Computed values

ordered W0.5Mo0.5O3, isolated sheet, uniaxial strain of -1.2% parallel to the shortest primitive vector by PW91 (remark: doubtful) -> CBM depth below vacuum 6.88 eV
As2Se3 (arsenic selenide), isolated sheet, uniaxial strain of +1.2% parallel to the shortest primitive vector by WC -> CBM depth below vacuum 4.55 eV
Ge2PBr, isolated sheet, in-plane strain: -1.2%, biaxial by DFT-r2SCAN -> CBM depth below vacuum 4.28 eV
GeBi2Te4, isolated sheet by DFT-HSE06 (remark: doubtful) -> CBM depth below vacuum 4.72 eV
Ge4NH4Cl, isolated sheet by HSE06@PBE (remark: doubtful) -> CBM depth below vacuum 2.98 eV
ZrS2 (zirconium(IV) sulfide), isolated sheet, lattice fixed to that of PtS2 by DFT-PBE -> CBM depth below vacuum 5.41 eV
Sb6STe8, isolated sheet, in-plane strain: +1.6%, biaxial by HSE03 -> CBM depth below vacuum 4.50 eV
AuHO2, isolated sheet, uniaxial strain of -0.75% parallel to the shortest primitive vector by DFT (LDA) (remark: doubtful) -> CBM depth below vacuum 4.91 eV
SnO (stannous oxide), isolated sheet by DFT-HSE06 -> CBM depth below vacuum 2.65 eV
ordered SnSe1.5S0.5, isolated sheet by PW91 -> CBM depth below vacuum 5.43 eV
Zr2TiS4Se2, isolated sheet by DFT-HSE06 -> CBM depth below vacuum 5.14 eV
ordered Cd0.25Zn0.75O, isolated sheet by DFT-PBEsol (remark: doubtful) -> CBM depth below vacuum 4.35 eV
H2ZnO2, isolated sheet by DFT-PBEsol -> CBM depth below vacuum 1.51 eV
TiZrHfSe6, isolated sheet, in-plane strain: +1.2%, biaxial by DFT-PBE -> CBM depth below vacuum 5.29 eV
ordered AsSeBr0.25Cl0.25I0.5, isolated sheet, ε_xx = +2.25%, other strain components zero, x ∥ shortest lattice vector by DFT-PBEsol (remark: doubtful: the k-points may have missed a band edge, or a crossing of bands) -> CBM depth below vacuum 4.24 eV
BiCl3 (bismuth trichloride), isolated sheet, lattice fixed to that of YCl3 by DFT-PBEsol -> CBM depth below vacuum 4.21 eV
ordered Cd0.5Zn0.5Cl2, isolated sheet by HSE06@PBE -> CBM depth below vacuum 3.56 eV
GaS (gallium(II) sulfide), isolated sheet, uniaxial strain of -0.5% in the sheet plane, transverse to the shortest primitive vector by DFT-PBE -> CBM depth below vacuum 3.90 eV
InTe (indium monotelluride), isolated sheet, in-plane strain: +2%, biaxial by DFT-PBE -> CBM depth below vacuum 4.32 eV
GeTe, sheet by WC -> CBM depth below vacuum 4.54 eV
Sb2S3, sheet, +1.5% biaxial strain in its plane by DFT-PBE -> CBM depth below vacuum 4.26 eV
Sn2ZrPtS4Se4, sheet by optB86b-vdW -> CBM depth below vacuum 5.47 eV
Bi2Se3 (bismuth(III) selenide), isolated sheet by HSE06@PBE -> CBM depth below vacuum 4.28 eV
Bi3Sb3SeS2Te6, sheet, +0.8% biaxial strain in its plane by HSE06@PBE (remark: doubtful) -> CBM depth below vacuum 3.92 eV